Simulation summary

| crystal | space group | case | theory | remark | result |
|---|---|---|---|---|---|
| MnNi3S4 | P-43m | - | PET-OMat-S (machine-learned potential) | without LO-TO splitting | maximum zone-center phonon frequency (no LO-TO splitting) 427 cm^-1 |
| Hg3CdS2Se2 | Cmm2, no. 35 | on the lattice of Hg3PbS2Se2 | DFT (LDA) | - | theoretical minimum direct energy gap 0.302 eV |
| ordered Ta0.125Nb0.875 | I4/mmm, no. 139 | - | DFT (r2SCAN) | - | elastic stiffness constant C33 260.9 GPa; elastic stiffness constant C44 23.24 GPa; VRH Poisson's ratio 0.413; longitudinal sound speed in the polycrystalline material 4.826 km s⁻¹; transverse sound velocity vt of the polycrystalline aggregate 1.859 km s⁻¹; Debye temperature from elastic wave velocities 239.3 K |
| BaZnGe2O6 | R-3, no. 148 | - | DFT (r2SCAN) | doubtful | hole effective mass mh* harmonically averaged over directions 2.098 m0 |